| crystal | symmetry | method | result | lab value |
|---|---|---|---|---|
| InAl3Sb2As2 | P3m1 | DFT (r2SCAN) | theoretical density 4.465 g/cc; average nearest-neighbor distance ⟨dNN⟩ 2.578 Å; a-axis lattice constant 4.242 Å; lattice constant c 14.06 Å; mean distance d_avg of the 4 nearest atoms from the Sb site 2.674 Å | - |
| Zn10PdCo | C2/m | DFT (r2SCAN) | theoretical density 8.441 g/cc; average nearest-neighbor distance ⟨dNN⟩ 2.606 Å; a-axis lattice constant 7.534 Å; lattice parameter b 7.491 Å; lattice constant c 6.013 Å; β (conventional cell) 108.3 deg | - |
| MnAg2SnTe4 | I-42m | DFT (r2SCAN) | theoretical density 5.660 g/cc; average nearest-neighbor distance ⟨dNN⟩ 2.767 Å; a-axis lattice constant 6.369 Å; lattice constant c 13.02 Å; mean distance d_avg of the 4 nearest atoms from the Mn site 2.756 Å | - |
| bixbyite Al2O3 | Ia-3 | hybrid DFT (HSE06) | theoretical density 3.876 g/cc; average nearest-neighbor distance ⟨dNN⟩ 1.857 Å; a-axis lattice constant 8.874 Å; mean distance d_avg of the 6 nearest atoms from the Al site 1.913 Å | Al2O3 (R-3c): density = 3.9 g/cm³ (Dupont fibre) |
| Cu2Ca2SiGe | P-6m2 | DFT (PBEsol) | theoretical density 4.331 g/cc; average nearest-neighbor distance ⟨dNN⟩ 2.608 Å; a-axis lattice constant 4.082 Å; lattice constant c 8.181 Å; mean distance d_avg of the 3 nearest atoms from the Cu site 2.357 Å | - |
| Al4CdP4Te | R3m | hybrid DFT (HSE06) | theoretical density 3.445 g/cc; average nearest-neighbor distance ⟨dNN⟩ 2.420 Å; a-axis lattice constant 3.960 Å; lattice constant c 50.23 Å; mean distance d_avg of the 4 nearest atoms from the Te site 2.725 Å | - |
| SrTlGaP2 | C2/m | DFT (r2SCAN) | theoretical density 5.625 g/cc; average nearest-neighbor distance ⟨dNN⟩ 2.592 Å; a-axis lattice constant 17.72 Å; lattice parameter b 4.036 Å; lattice constant c 7.064 Å; β (conventional cell) 98.00 deg | - |
| HfTaIr2 | Pm | DFT (r2SCAN) | theoretical density 18.08 g/cc; average nearest-neighbor distance ⟨dNN⟩ 2.663 Å; a-axis lattice constant 3.072 Å; lattice parameter b 4.374 Å; lattice constant c 5.290 Å; β (conventional cell) 106.0 deg | - |
| Ga2SrBa2 | P-3m1 | DFT (r2SCAN) | theoretical density 4.345 g/cc; average nearest-neighbor distance ⟨dNN⟩ 3.370 Å; a-axis lattice constant 5.537 Å; lattice constant c 7.222 Å; mean distance d_avg of the 11 nearest atoms from the Ga site 3.552 Å | - |
| Ga2CdZn3P2N8 | P1 | hybrid DFT (HSE06) | theoretical density 5.841 g/cc; average nearest-neighbor distance ⟨dNN⟩ 1.788 Å; a-axis lattice constant 5.160 Å; lattice parameter b 5.602 Å; lattice constant c 6.117 Å; mean distance d_avg of the 4 nearest atoms from the Ga site 1.960 Å | - |
| Ga3BN3As | P3m1 | DFT (r2SCAN) | theoretical density 5.414 g/cc; average nearest-neighbor distance ⟨dNN⟩ 1.887 Å; a-axis lattice constant 2.955 Å; lattice constant c 13.66 Å; mean distance d_avg of the 3 nearest atoms from the B site 1.773 Å | - |
| GaLuK2O4 | P2/m | DFT (r2SCAN) | theoretical density 5.863 g/cc; average nearest-neighbor distance ⟨dNN⟩ 2.253 Å; a-axis lattice constant 5.540 Å; lattice parameter b 3.232 Å; lattice constant c 6.401 Å; β (conventional cell) 107.0 deg | - |
| W3NiB4 | Cm | DFT (r2SCAN) | theoretical density 13.57 g/cc; average nearest-neighbor distance ⟨dNN⟩ 2.033 Å; a-axis lattice constant 6.493 Å; lattice parameter b 6.030 Å; lattice constant c 4.327 Å; β (conventional cell) 109.3 deg | - |
| PtBr2 | P21/c | DFT (r2SCAN) | theoretical density 6.801 g/cc; average nearest-neighbor distance ⟨dNN⟩ 2.442 Å; a-axis lattice constant 6.141 Å; lattice parameter b 8.698 Å; lattice constant c 6.612 Å; β (conventional cell) 101.0 deg | PtBr2 (phase not stated): density = 6.652 g/cm³ |
| ZnMgSi2As4 | Pc | hybrid DFT (HSE06) | theoretical density 4.088 g/cc; average nearest-neighbor distance ⟨dNN⟩ 2.394 Å; a-axis lattice constant 6.553 Å; lattice parameter b 6.823 Å; lattice constant c 10.41 Å; β (conventional cell) 128.9 deg | - |
| Sn2Ga | C2/m | DFT (r2SCAN) | theoretical density 6.927 g/cc; average nearest-neighbor distance ⟨dNN⟩ 3.038 Å; a-axis lattice constant 5.458 Å; lattice parameter b 3.517 Å; lattice constant c 7.778 Å; β (conventional cell) 99.49 deg | - |